DFT results

formula & functional & remark & E$_{max}$(proposed path) − ΣE(separately adsorbed reactants) [eV] \\
\hline
surface step HCOOH* + Cl* → HCOO* + HCl* on the (100) face of rhodium & optB88-vdW//rev-vdW-DF2 & the same calculation in rev-vdW-DF2 missed its lab check; freeing the products takes more than this barrier; probably too high; no saddle, and the path may rise further; a reactant or product has no intact minimum & 0.94 \\
reaction of adsorbed N$_{2}$H$_{4}$ with adsorbed Br to produce adsorbed NH$_{2}$NH and HBr on the Mo/N-terminated (001) surface of β-Mo$_{2}$N & RPBE//rev-vdW-DF2 & a lower minimum lies just before the saddle; no saddle, and the path may rise further & 1.62 \\